Calculated properties

[r2SCAN molecular dynamics] a-SiO2 surface at a free OH coverage of 1.4 per nm², recoil ejection of O from the surface, single recoil event of 11.25 eV, O knocked outward at 0° to the surface normal, starting 0.64 Å below the highest atom, 2 O-Si bonds to the substrate, 1.45 nm² supercell at 0 K (remark: a learned potential made the glass): increase in potential energy at t = 4.75 fs = 1.92 eV, increase in potential energy at t = 10.37 fs = 5.44 eV, increase in potential energy at t = 18.17 fs = 8.15 eV, increase in potential energy at t = 27.17 fs = 9.09 eV, increase in potential energy at t = 40.67 fs = 9.64 eV, increase in potential energy at t = 57.17 fs = 9.84 eV